DFT results

| compound | space group | system | method | remark | result |
|---|---|---|---|---|---|
| AgAlSSe | Cc | -1.5% biaxial strain in the (010) plane | DFT (PBE) | - | hole mass (harmonic mean over directions) 0.508 m_e; energy relative to the unstrained cell 2.937 meV/atom; mean in-plane stress, positive in tension -1.296 GPa |
| WMoS₂Se₂ | Cm | +1.5% biaxial strain in the (100) plane | DFT-LDA | - | hole mass (harmonic mean over directions) 0.713 m_e |
| GeTi2O6 | C222 | - | DFT (PBEsol) | doubtful | hole mass (harmonic mean over directions) 2.250 m_e |
| manganese(II) metasilicate (MnSiO₃) | R-3 | - | DFT (PBEsol) | doubtful | hole mass (harmonic mean over directions) 3.977 m_e |